Task: estimate the dielectric-dependent range-separated hybrid r2SCAN result for Sn_Se in free-standing puckered monolayer SnSe (remark: such values missed their lab check).
Answer: ε(0/-) − Ev 1.21 eV, Ec − ε(0/-) 0.98 eV, vacuum-referenced (0/-1) charge transition level -3.88 eV, ε(-/2-) − Ev 1.66 eV, Ec − ε(-/2-) 0.53 eV and vacuum-referenced (-1/-2) charge transition level -3.42 eV

Task: estimate the DD-r2SCAN result for Ge on N's site in wurtzite AlN (P63mc) (net spin 2 μB at charge +1 and 1 μB at charge 0).
Answer: ε(+/0) − Ev 2.81 eV and Ec − ε(+/0) 3.84 eV

Q: What does HSE06 hybrid DFT give for an Au–C defect pair (AuSi–CSi) in c-Si (spin state with total moment 1 μB for defect charge 0 and 2 μB for defect charge -1) (remark: the spin is unsure)?
A: The ε(0/-) − Ev is 0.61 eV and the Ec − ε(0/-) is 0.53 eV.

Q: What does r2SCAN+rVV10 with spin–orbit coupling give for the H-adatom-decorated vanadium-on-W defect in unsupported monolayer WSe₂ (2H phase) (remark: the same atoms are lower as another defect; such values missed their lab check)?
A: The ε(0/-) − Ev is 1.17 eV, the Ec − ε(0/-) is 0.24 eV and the vacuum-referenced (0/-1) charge transition level is -3.92 eV.

Task: estimate the r2SCAN meta-GGA result for F on O's site in HfZrO4 (Pc) (an ordered alloy, in its lowest form at each charge) (remark: its two charges lie on unlike sites or axes; not checked against measurements).
Answer: ε(+/0) − Ev 4.43 eV, pressure coefficient of ε(+1/0) − EV 14 meV/GPa and pressure coefficient of the depth of the (+1/0) charge transition level below the conduction band edge -1 meV/GPa

Q: What does G0W0@r2SCAN + r2SCAN relaxation energies give for a Rh substitutional on Si (RhSi) in 4H-SiC (Wyckoff 2b site, 4-fold coordinated by C, mean neighbour distance 1.89 Å) (remark: less sure for a partly filled d or f shell; the host's gap may be too narrow; not converged with the cell's size; not checked against measurements)?
A: The ε(+/0) − Ev is 1.75 eV.

Task: estimate the r2SCAN+rVV10 result for Mn_Zr in free-standing monolayer 1T-ZrS₂ (remark: such values missed their lab check).
Answer: ε(0/-) − Ev 1.05 eV, Ec − ε(0/-) 0.48 eV, vacuum-referenced (0/-1) charge transition level -5.75 eV, ε(-/2-) − Ev 1.61 eV, Ec − ε(-/2-) -0.07 eV and vacuum-referenced (-1/-2) charge transition level -5.19 eV

Task: estimate the DD-RSH-CAM + a hydrogenic model with r2SCAN's band mass result for a Mo substitutional on In (MoIn) in wurtzite InN (remark: an unsure finite-size correction; less sure for a partly filled d or f shell; this method missed its lab check).
Answer: ε(3+/2+) − Ev 0.63 eV, Ec − ε(3+/2+) 0.05 eV, ε(2+/+) − Ev 0.66 eV, Ec − ε(2+/+) 0.02 eV, ε(+/0) − Ev 0.68 eV and Ec − ε(+/0) 0.00 eV

Q: What does HSE06 hybrid DFT give for a Be substitutional on Hf (BeHf) in baddeleyite-type HfO₂ (spin state with total moment 1 μB for defect charge -1 and 0 μB for defect charge -2) (remark: it has rearranged away from the named sites; one charge is never the lowest (negative U))?
A: The ε(-/2-) − Ev is 0.97 eV and the Ec − ε(-/2-) is 4.75 eV.

Task: estimate the dielectric-dependent range-separated hybrid r2SCAN result for Au on Pt's site beside a vacancy of Se in free-standing monolayer 1T-PtSe2 (remark: an unsure charge correction; such values missed their lab check).
Answer: ε(2+/+) − Ev -0.25 eV, Ec − ε(2+/+) 2.72 eV and vacuum-referenced (+2/+1) charge transition level -6.69 eV

Q: What does G0W0@r2SCAN + r2SCAN relaxation energies give for a C interstitial (Cᵢ) in t-ZrO₂ (remark: a lower state may be missing; the host's gap may be too narrow; not converged with the cell's size; not checked against measurements)?
A: The ε(2+/0) − Ev is 3.99 eV.

Q: What does DD-RSH-CAM give for a Cl interstitial (Clᵢ) in 1T-HfS₂ (P-3m1) (remark: a lower state may be missing; the guest may have taken a host atom's site; this method missed its lab check)?
A: The ε(+/-) − Ev is 1.49 eV and the Ec − ε(+/-) is 0.56 eV.

Q: What does G0W0@r2SCAN + r2SCAN+rVV10 relaxation energies give for a Re substitutional on In (ReIn) in cubic InP (F-43m) (remark: spin-orbit coupling matters here, and is left out; less sure for a partly filled d or f shell; not converged with the cell's size; not checked against measurements)?
A: The ε(+/0) − Ev is 0.63 eV.

Task: estimate the r2SCAN meta-GGA result for Zn on Ga's site next to a vacancy of O in InGaZnO4 (P2/m) (with its cations ordered, in its lowest form at each charge) (remark: one charge would lose its carrier to a band; not checked against measurements).
Answer: ε(+/-) − Ev 1.97 eV, pressure coefficient of ε(+1/-1) − EV -28 meV/GPa and pressure coefficient of the depth of the (+1/-1) charge transition level below the conduction band edge 48 meV/GPa

Q: What does dielectric-dependent range-separated hybrid r2SCAN give for an adatom of Li on free-standing monolayer 1T-SnS2 (remark: depends on the cell's size; such values missed their lab check)?
A: The ε(0/-) − Ev is 3.12 eV, the Ec − ε(0/-) is 0.47 eV and the vacuum-referenced (0/-1) charge transition level is -4.91 eV.

Q: What does DD-RSH-CAM give for a Hf substitutional on Ti (HfTi) in Pb₂ZrTiO₆ (R3m) (remark: spin-orbit coupling matters here, and is left out; less sure for a partly filled d or f shell; a charge may not be stable)?
A: The ε(2+/+) − Ev is 0.02 eV, the Ec − ε(2+/+) is 4.36 eV, the ε(+/0) − Ev is 0.13 eV and the Ec − ε(+/0) is 4.26 eV.